Calculated properties

At the LAK on r2SCAN geometries level, an O atom (bonded to 1 In, 1 Ga and 1 Zn; 3.36 Å from the defect) at interstitial H (charge +1; as a hydroxyl; nearest metals Zn at 2.4 Å, In at 2.5 Å, Zn at 2.8 Å, Zn at 2.9 Å and Ga at 3.2 Å) in amorphous InGaZnO4 of low density (4.75 g/cm³) (remark: such values missed their lab check; a learned potential made the glass; includes a lasting rearrangement of the glass) shows a nuclear quadrupole coupling constant C_Q of ¹⁷O of 4.49 MHz.